Calculated properties

With mTASK, we obtain for Ge2Si13C (Cm) a D(E) averaged from about 0.4 eV below to about 0.4 eV above EF of 0.017 states/eV per atom.
Calculations on Ag₄Cu (C2/c) with r²SCAN yield a mean atomic volume of 16.2 Å³/atom.
With WC, we obtain for the (101) surface plane of BaLa₂O₂ (I4/mmm) (12.2 Å film) a D(E) averaged from about 0.2 eV below to about 0.2 eV above EF of 1.081 states/eV per atom.
With N12, we obtain for an In substitutional on Ge (InGe) in GeSi₅ (P2) (1 in 8) (remark: doubtful: it includes the strain energy of another functional's geometry) a substitutional energy of 1.54 eV.
Calculations on CrCuTe₈Ti₃ (R3m) with vdW-DF-C09 yield a magnetization M of 0.23 μB per atom.
With PBEsol, we obtain for neutral antisite Si on the Ge sublattice (SiGe) (site 8 of 8) in Ge₂Si (Pmm2) (48-atom cell, Si-rich) a formation energy of 0.04 eV.
Calculations on a (10-10) film of MoPd₅ (about 8 Å thick ({11-20} on the underlying hexagonal axes), with Ni for the outermost Pd) with PBEsol (remark: doubtful) yield a largest atomic spin magnetic moment of 0.246 μ_B.
Calculations on the (10-10) surface plane of Cd₂MgSe₃ (P-3m1) (13.7 Å film) with HSE06 yield a conduction band minimum below the vacuum level of 4.85 eV.